HSE06 + one-dimensional multiphonon theory predicts that Ca on Ga's site next to a vacancy of Ga in beta-Ga2O3 (C2/m) (on the Ga site with 4 O neighbours at a mean 1.84 Å and the Ga site with 6 O neighbours at a mean 2.00 Å, net spin 2 μB at charge 0 and 1 μB at charge -1) (remark: the same atoms are lower as another defect; from an extrapolated curve; such values missed their lab check badly, and real capture can be far faster) has an electron capture cross section by direct multiphonon emission at 300 K for the defect in charge state 0 of 3.1e-20 cm², an electron capture cross section by direct multiphonon emission at 150 K for the defect in charge state 0 of 7.8e-21 cm², an electron capture cross section by direct multiphonon emission at 450 K for the defect in charge state 0 of 1.1e-19 cm², a C<sub>n</sub> (300 K, direct multiphonon capture, defect charge q = 0 before capture) of 6.9e-13 cm³/s and an apparent activation energy for thermally activated electron capture, from σ<sub>n</sub>(T) near 300 K, capture at charge 0 of 0.07 eV.
r2SCAN+rVV10 predicts that a top Zr atom (originally bonded to 6 F; already out on the surface, 6.4 Å from its lattice site) carrying 1 NMe2 (the surface has 1 F fewer) on fluorinated (-111) facet of m-ZrO<sub>2</sub> carrying 18.0 F per square nanometre (in a rebuilt form of the surface, 1.33 nm² cell) (remark: includes a rearrangement of the surface; the surface has many rebuilt forms, and lower ones may exist; the surface is metastable, as it has a lower form) has a QTAIM charge of the Zr atom of 2.67 e, a total Bader charge on the ligands of -0.40 e, an outward displacement of the Zr atom of -0.50 Å, a shortest Zr-surface bond distance, d<sub>min</sub> of 2.12 Å and a number of bonds still linking the Zr atom to the surface of 4.
r2SCAN+rVV10 predicts that a surface Ir atom (bonded to O and 9 Ir, and to Sn of the adsorbate; 1.2 Å below the adsorbate-free surface's top heavy atom; one of 3 alike) beside reacted SnCl4 (split into ClSn (on Ir) and 3 × Cl (on Ir)) on Ir(111), with a quarter layer of O in fcc hollows (2×2) (coverage 0.98 per nm²) (remark: other products may be lower) has an internuclear distance of the iridium-oxygen bond of 2.07 Å, a shortest Ir–Ir bond of 2.68 Å, a maximum bond distance r<sub>max</sub>(Ir–Ir) of 2.81 Å and a distance from surface Ir to the bonded Sn atom of the adsorbate of 2.72 Å.
r2SCAN gives Ru at the La position in rhombohedral lanthanum aluminate (R-3c, No. 167) (remark: the spin is unsure) a Ru local moment for q = -2 (PAW sphere) of 2.79 Bohr magnetons.